Computed values

monoclinic zirconia, point defect Os(Zr), charge +2, spin 1, about C1 symmetry, nucleus: Zr with 7 O at 2.04 to 2.27 Å, 3.46 Å from the atom with the most spin; DFT-HSE06 (remark: hardly checked against measurements for such a metal; the isotropic part is numerically unsure by about 3 MHz; the isotropic part lacks core polarization); smallest-magnitude principal value of the ⁹¹Zr hyperfine tensor: -5.15 MHz; A(⁹¹Zr) principal value (middle in magnitude): -5.61 MHz; ⁹¹Zr principal hyperfine coupling constant of largest magnitude: -8.40 MHz